Simulation summary

Formula	Space group	System	Theory	Ionization energy [eV]
monoclinic SnGe₂N₄(010) slab	P2₁/m, no. 11	6.4 Å slab	PBE+D3	6.08